First-principles data

MgAuIn [F-43m, cubic]
functional: DFT-PBEsol
density of electronic states g(E) within roughly 0.2 eV on either side of the Fermi level: 0.387 states/eV per atom
mean carrier speed at the Fermi energy: 10.87 10⁵ m/s
modulus of rigidity (Hill average): 21.85 GPa
E_Hill: 59.68 GPa
C11: 101.5 GPa
C12: 60.39 GPa

Zn2Mg2SeTe3 [R3m, rhombohedral], under uniaxial strain of -1% in the [11-20] direction
functional: DFT-HSE06
a-axis lattice constant: 4.367 Å
lattice parameter c: 43.04 Å
calculated density: 4.524 g/cm^3
average nearest-neighbor distance: 2.628 Å
shortest center-to-vertex distance in the Se coordination polyhedron: 2.478 Å
longest Se–neighbour distance in the first coordination sphere: 2.625 Å